{"compound": "ordered ZnSe0.5S0.5", "space_group": "P-4m2, #115", "method": "LDA", "V/N [Å³/atom]": 20.2}
{"compound": "Fe2CoNi", "space_group": "P4/mmm, #123", "system": "(110) surface, d_slab = 8.2 Å", "method": "PBEsol", "remark": "doubtful: it includes the strain energy of another functional's geometry", "surface energy γ [J/m^2]": 2.26}
{"compound": "ordered Sn0.75Ge0.25Se2", "space_group": "P2/m, #10", "system": "2D form, 2L", "method": "revPBE+D3(BJ)", "calculated minimum direct band gap [eV]": 0.619}
{"compound": "N-phase sodium niobate", "system": "Zn_Na, 25% Zn-doped", "method": "HSE06", "remark": "doubtful: the moment doesn't fit the electron count, so bands are partly filled on this k-mesh", "calculated largest E_g near the Fermi energy [eV]": 3.611, "calculated energy separation between the highest filled and lowest empty states [eV]": 0.000, "total magnetization of the cell [μB]": 0.500, "maximum local spin moment [μB]": 0.154, "experiment": "undoped NaNbO3 (Pbcm): band gap = 3.4 eV (photoconductivity)"}
{"compound": "ordered In0.5Al0.5Bi", "space_group": "Amm2, #38", "system": "(010) surface, d_slab = 12.1 Å", "method": "MACE-MPA-0 (machine-learned potential)", "surface energy γ [J/m^2]": 0.15}
{"compound": "Ta2Co", "space_group": "I4/mcm, #140", "system": "(101) surface, d_slab = 5.8 Å", "method": "PET-OMat-S (machine-learned potential)", "surface energy γ [J/m^2]": 2.64}
{"compound": "PtSSe", "space_group": "P-3m1, #164", "system": "2D form, 3L", "method": "revPBE", "calculated minimum direct band gap [eV]": 0.913}
{"compound": "W3Re", "space_group": "Pm-3n, #223", "method": "rSCAN", "remark": "doubtful: it includes the strain energy of another functional's geometry", "enthalpy of formation [eV/atom]": 0.04}
{"compound": "alpha-lead fluoride", "space_group": "Pnma, #62", "system": "(010) surface, d_slab = 7.7 Å", "method": "LDA", "remark": "doubtful: it includes the strain energy of another functional's geometry", "surface energy γ [J/m^2]": 0.39}
{"compound": "B3 silver bromide", "method": "r2SCAN", "cell parameter a [Å]": 6.245, "density ρ [g cm⁻³]": 5.120, "mean nearest-neighbour distance [Å]": 2.704, "mean bond length at the Br site for 4-fold coordination [Å]": 2.704, "experiment": "AgBr (Fm-3m): density = 6.47 g/cm³ (single crystal, 293 K)"}
{"compound": "MgCdZn3S5", "space_group": "R3m", "system": "(11-20) surface, 5.8 Å film", "method": "PBEsol", "surface energy γ [J/m^2]": 0.50}
{"compound": "HfSnO4", "space_group": "P2_1/m, #11", "system": "(010) surface, d_slab = 3.5 Å", "method": "PBE0@PBE", "calculated E_g [eV]": 5.22}
{"compound": "CdZn5S4TeSe", "space_group": "Cm, #8", "method": "PBEsol", "ΔE_mix vs. Cm CdZn5S4Te2 and Cm CdZn5S4Se2 [meV atom⁻¹]": -1.841}
{"compound": "BeGa2O4", "space_group": "P21/m", "method": "PBE", "mean bond length at the Ga site for 4-fold coordination [Å]": 1.860}
{"compound": "rock-salt hafnium nitride", "system": "neutral C_i, supercell of 32 atoms, under nitrogen-rich conditions", "method": "r2SCAN", "remark": "doubtful", "formation enthalpy [eV]": 4.04}
{"compound": "Al6P2NAs3", "space_group": "P31m, #157", "method": "LDA", "m_e* [m0]": 0.18}
{"compound": "cobalt ditelluride", "system": "(010)-oriented film, around 9 angstroms thick, outermost tellurium swapped out for sulfur", "method": "PBE", "mean nearest-neighbour distance [Å]": 2.402, "out-of-plane distance between the outermost atoms [Å]": 7.345, "nearest-neighbor distance between a substituted site and the rest of the film [Å]": 2.202}
{"compound": "Pt3Pd2", "space_group": "C2/m, #12", "method": "PBEsol", "V/N [Å³/atom]": 14.8}
{"compound": "ordered InP0.25As0.75", "space_group": "Pmm2, #25", "method": "PBEsol", "maximum zone-centre phonon frequency ω_max of the modelled cell [1/cm]": 300.9}
{"compound": "HfSSe", "space_group": "P-3m1", "system": "sheet, 1 layer", "method": "LDA", "remark": "doubtful", "electron affinity (EA) [eV]": 5.25}
{"compound": "HfZrTiN3", "space_group": "Imm2, #44", "system": "(010) surface, d_slab = 6.7 Å", "method": "r2SCAN", "vacuum work function [eV]": 2.25}
{"compound": "TiSnSe4", "space_group": "P2/m, #10", "system": "2D form, 2L", "method": "optB88-vdW", "remark": "doubtful: the cells may differ in a second way, such as a distortion that only some of them made, so their differences needn't come from the stated change", "vacuum work function [eV]": 5.97}
{"compound": "HfTi2NbN4", "space_group": "P3m1, #156", "system": "Bi_Ti (site 1 of 2), 1-in-8 replacement", "method": "PBE", "substitutional energy [eV]": 8.10}
{"compound": "Ba2HfNbO6", "space_group": "P4/mmm, #123", "system": "neutral V_Ba, 30-atom supercell, referenced to the pure elements", "method": "LDA", "remark": "doubtful: it includes the strain energy of another functional's geometry", "formation enthalpy [eV]": 4.21}
{"compound": "Ni4SiGeO8", "space_group": "F-43m, #216", "method": "rigid-ion Morse (force field)", "Hill shear modulus [GPa]": 97.89, "E_VRH [GPa]": 250.9, "maximum zone-centre phonon frequency ω_max of the modelled cell [1/cm]": 910.4, "ΔE_mix vs. Fd-3m Ni2SiO4 and Fd-3m Ni2GeO4 [meV atom⁻¹]": 5.276}
{"compound": "HfZrS2Se2", "space_group": "Cm, #8", "system": "2D form, number of layers: 1", "method": "HSE06@PBE", "calculated E_g [eV]": 1.60}
{"compound": "ordered Zr0.5Ti0.5O2", "space_group": "Pmn2_1, #31", "system": "(100) surface, d_slab = 5.8 Å", "method": "HSE06", "IP [eV]": 8.63}
{"compound": "vacancy-ordered double perovskite Cs2TeCl6", "space_group": "Fm-3m", "method": "PBE", "enthalpy of formation [eV/atom]": -1.36}
{"compound": "ordered GaAs0.5P0.5", "space_group": "Cm, #8", "system": "(010) surface, d_slab = 17.6 Å", "method": "PBE", "electron affinity (EA) [eV]": 3.72}
{"compound": "LaIrSi3", "space_group": "I4mm, #107", "system": "neutral Ir_La, 25-atom supercell, referenced to the pure elements", "method": "PET-OMat-S (machine-learned potential)", "formation enthalpy [eV]": 4.41}
{"compound": "AgCuIn4", "space_group": "I422, #97", "system": "(100) surface, d_slab = 10.3 Å", "method": "r2SCAN", "DOS within ~0.2 eV of E_F [states/eV per atom]": 0.464}
{"compound": "ordered Ga0.5Al0.5Sb", "space_group": "R3m, #160", "system": "(11-20) surface, d_slab = 6.5 Å", "method": "PBE", "vacuum work function [eV]": 4.63}